Q: What does r²SCAN ΔSCF on r²SCAN+rVV10 geometries give for a C atom (bonded to 2 C and Si) of intact adsorbed SiPh(OMe)3 on dehydrated a-SiO$_{2}$ (strained, exposed Si sites, 1.4 free OH nm⁻²) (areal coverage of 0.69 per square nanometer) (remark: not checked against measurements; one small patch, and a learned potential made the glass; the surface is metastable, as it has a lower form; at best metastable, as a reacted form is lower)?
A: The core-level C 1s binding-energy shift (relative to C bonded to 2 C and Si in gaseous SiPh(OMe)3) is 0.86 eV, the initial-state part of the C 1s shift (relative to C bonded to 2 C and Si in gaseous SiPh(OMe)3) is 1.44 eV and the final-state (screening) part of the C 1s shift (relative to C bonded to 2 C and Si in gaseous SiPh(OMe)3) is -0.58 eV.